First-principles data

Calculations on PbFCl-type FISr with DFT (LDA) yield a formation energy from the elements of -3.19 eV atom⁻¹.
With DFT-PBEsol, we obtain for MoSi3W2Zr3 (space group #38) a volume of 16.4 Å³ per atom.
Calculations on CuHfO3 (space group #161) with SevenNet-l3i5 (machine-learned potential) yield a volume of 11.5 Å³ per atom.
Calculations on I2O4Pb3Te (space group #38) with MS-B86bl (remark: doubtful) yield a harmonic mean of the directional hole effective masses of 1.262 m0.
Calculations on Al3BrHg3I2S3 (space group #157) with PET-OMat-S+D3(BJ) (machine-learned potential) yield a formation energy from the elements of -0.76 eV atom⁻¹.
Calculations on Au2Zr (space group #139) (fixed NbAu2 cell) with r2SCAN+SOC yield a N(E) within ~0.2 eV of E_F of 0.726 states/eV per atom.
Calculations on Cu2PS4 (space group #121) (+1.2% (001) biaxial strain) with DFT-PBEsol yield a lowest ω_opt(Γ) (< 0 if imaginary) of 95.49 cm⁻¹.
Calculations on ordered Ga0.5Al0.5Sb (space group #11) with PET-MAD-S 1.6+D3(BJ) (machine-learned potential) yield a volume of 28.9 Å³ per atom.
With PET-OMat-S (machine-learned potential), we obtain for CaPd2AsP3 (space group Imm2) (+2.4% biaxial strain in the (001) plane) a lowest ω_opt(Γ) (< 0 if imaginary) of 45.28 cm⁻¹.
Calculations on Zr2N (space group P-3m1) with MACE-MPA-0 (machine-learned potential) (remark: without LO-TO splitting) yield a maximum zone-center phonon frequency (no LO-TO splitting) of 451 cm⁻¹.
Calculations on Ga3GeIr4 (space group #123) (fixed Co4Ga3Ge cell) with DFT-r2SCAN (remark: without LO-TO splitting) yield a maximum zone-center phonon frequency (no LO-TO splitting) of 331 cm⁻¹.
With DFT-r2SCAN, we obtain for TiZnZr (space group #107) a N(E) within ~0.2 eV of E_F of 0.946 states/eV per atom, a ⟨v_F⟩ of 2.921 10⁵ m/s, a directionally averaged bare plasma frequency of 3.786 eV, an intraband plasma energy for polarisation parallel to the basal plane of 4.060 eV, a ħω_p,c of 3.167 eV and a bulk resistivity × MFP, directional mean of 11.91 10⁻¹⁶ Ω m².
With PET-OMat-S (machine-learned potential), we obtain for Ga2InP3Y6 (space group #12) an isotropic aggregate V_S of 2.808 km s⁻¹ and a Debye temperature derived from elastic moduli of 316.9 K.
With DFT-r2SCAN, we obtain for AlMo3V4 (space group #69) a ρ_calc of 7.516 g/cm3, an avg. NN distance r_NN of 2.632 Å, an a-axis length of 6.133 Å, a lattice constant b of 8.557 Å, a c lattice constant of 8.733 Å and a mean Al-site bond distance (CN = 8) of 2.650 Å.
Calculations on BrI2K2Na (space group #71) with DFT-PBEsol yield a computed band gap E_g of 3.82 eV.
Calculations on LaPdPt4 (space group #65) with DFT-PBEsol yield a K_0 of 191 GPa.
When unstrained AlN (zincblende, F-43m) is measured, the band gap is 5.4 eV (0 K). With evGW@r2SCAN, we obtain for AlN (space group F-43m) (+1.5% uniaxial strain along [001]) a computed band gap E_g of 5.51 eV.
Calculations on MgCd4SeTe4 (space group Imm2) with DFT-r2SCAN (remark: without LO-TO splitting) yield a maximum zone-center phonon frequency (no LO-TO splitting) of 266 cm⁻¹.
Calculations on C5Si4Ta (space group #156) with DFT-PBEsol yield a volume of 11.1 Å³ per atom.
Calculations on 1T-tin diselenide (space group #164) (+1.5% uniaxial deformation along [11-20]) with PET-OMat-S+D3(BJ) (machine-learned potential) (remark: without LO-TO splitting) yield a maximum zone-center phonon frequency (no LO-TO splitting) of 235 cm⁻¹.
With DFT-r2SCAN, we obtain for MgScPdSn (space group F-43m) a lowest ω_opt(Γ) (< 0 if imaginary) of 31.12 cm⁻¹.
With rVV10, we obtain for Cu3Ir4Pb2 (space group P-3m1) a volume of 16.7 Å³ per atom.
Calculations on PbSb2SnO6 (space group R3) with DFT-r2SCAN (remark: without LO-TO splitting) yield a maximum zone-center phonon frequency (no LO-TO splitting) of 697 cm⁻¹.
Calculations on Al3As2P (space group #44) (at 4 GPa) with GFN1-xTB (tight binding) yield a volume of 20.4 Å³ per atom.